Q: What does r2SCAN with spin–orbit coupling give for C₂₄H₂₀BCs (I4̄2m, #121)?
A: The hole-band spin splitting is 0.00 meV and the conduction band spin-splitting energy is 0.00 meV.

Q: What does r2SCAN with spin–orbit coupling give for Cs₂CO₃ (P2₁/c, #14)?
A: The hole-band spin splitting is 0.00 meV, the k-linear spin-splitting coefficient of the valence band is 0.00 eV Å, the conduction band spin-splitting energy is 0.00 meV and the k-linear conduction-band spin-splitting coefficient is 0.00 eV Å.

Task: estimate the r2SCAN with spin–orbit coupling result for YCo(CN)6 (P63/mmc).
Answer: hole-band spin splitting 0.00 meV, k-linear spin-splitting coefficient of the valence band 0.00 eV Å, conduction band spin-splitting energy 0.00 meV and k-linear conduction-band spin-splitting coefficient 0.00 eV Å

Task: estimate the r2SCAN with spin–orbit coupling result for YAgF₄ (Pnma, #62).
Answer: hole-band spin splitting 0.00 meV, k-linear spin-splitting coefficient of the valence band 0.00 eV Å, conduction band spin-splitting energy 0.00 meV and k-linear conduction-band spin-splitting coefficient 0.00 eV Å